Simulation summary

- tetragonal HfTiCN in No. 123, V(Ti)⁰, under -1% of biaxial strain in the (001) plane (on the ordered crystal's own axes), 32-atom cell, from the pure elements: PBEsol formation energy 5.96 eV
- GaCr₂C MAX phase, (101̄0) facet, 7.4 Å film: PBEsol density of states within about 0.2 eV of the Fermi level 0.868 states/eV per atom, spin polarisation near the Fermi level 2.85 %, largest spin moment on one atom 1.858 μB
- B20 CoGe, In(Ge), 1 in 16: LDA calculated gap between filled and empty levels 0.000 eV
- tetragonal ZrHfCN in No. 123: PBEsol lattice constant a 3.240 Å, lattice constant c 4.579 Å, density 10.21 g/cm³, mean distance to the nearest neighbour 2.289 Å, shortest distance between two atoms 2.289 Å
- tetragonal GaScAlN₃ in No. 107, (110) facet, 8.6 Å film: PBEsol mean distance to the nearest neighbour 2.033 Å, distance between the film's outermost nuclei 6.603 Å, shortest distance between two atoms 1.975 Å
- tetragonal Si₃C in No. 115, Sb(Si) (next to 4 Si), 16.7% Sb: PBEsol density of states within about 0.4 eV of the Fermi level 0.239 states/eV per atom
- quartz (SiO₂) in No. 154: LDA lattice constant a 4.866 Å, lattice constant c 5.365 Å; vs experiment: a = 4.913, c = 5.405 Å (alpha quartz, 298 K, X-ray powder diffraction)
- orthorhombic Sn₄CuAg₁₁ in No. 25, Ge(Sn) (site 1 of 4), 12.5% Ge: PBE density of states within about 0.4 eV of the Fermi level 0.294 states/eV per atom
- trigonal Hf₂CrCN₂ in No. 156: PET-OMat-S (machine-learned potential) (remark: without LO-TO splitting) highest zone-center phonon 631 cm⁻¹
- orthorhombic TiZrSrBaO₆ in No. 25: PBE volume 14.0 Å³ per atom
- SrHfCO in R3m, P substituting for O, 1 in 7: LDA (remark: doubtful) net spin moment of the cell 0.352 μB, largest spin moment on one atom 0.032 μB
- YAlO3 in R32, Ti substituting for Y, 25% Ti: PBE net spin moment of the cell 1 μB, largest spin moment on one atom 0.910 μB
- orthorhombic SnSe in No. 62, two-dimensional structure, 2 layers: LDA calculated smallest direct gap 0.937 eV; vs experiment: bulk SnSe (orthorhombic, Pnma): smallest direct gap 1.2 eV (300 K)
- monoclinic Al₃In₂As₅ in No. 8, Sn(As) (site 2 of 3), 1 in 15: rev-vdW-DF2 (remark: doubtful) substitution energy 1.75 eV
- AlB2-type YB₂, (112̄0) facet, 8.2 Å film: optB88-vdW work function 3.23 eV
- fluorite-type CoSi2 in Fm-3m, Cu substituting for Co, 1 in 8: MACE-MPA-0 (machine-learned potential) substitution energy 2.06 eV